Calculated properties

Compound, Case, Method, Remark, Result
amorphous InGaZnO4 (cooled at 270 K/ps), "O atom (neighbours Ga at 1.83 Å (which has 4 O), Ga at 1.85 Å (4 O), Zn at 1.98 Å (5 O); 3.2 Å from the defect) at an O vacancy holding one H (charge +1; as H on metal; the missing O was bonded to 2 In and 2 Zn; nearest metals Zn at 2.0 Å, Zn at 2.0 Å, In at 2.1 Å, Zn at 3.2 Å and Ga at 3.3 Å)", HSE06 on r²SCAN geometries, such values missed their lab check; a learned potential made the glass; includes a lasting rearrangement of the glass, ¹⁷O quadrupole coupling C_Q (eQV_zz/h) 4.70 MHz; EFG asymmetry parameter η 0.65
clean (110) surface of tungsten, "(cyclopentadienyl)tris(dimethylamido)hafnium adsorbed on a full inhibitor layer of methanesulfonic acid (bound by MeSO3H → CH3SO3* + ½ H2; 6.1 per nm²), less one molecule per cell,, simulation cell cross-section 1.48 nm²", transition-state theory on rev-vdW-DF2//r²SCAN+rVV10, not checked against measurements; with estimated vibrations, log10 of the molecular desorption rate constant in s⁻¹ at 150 °C 12.0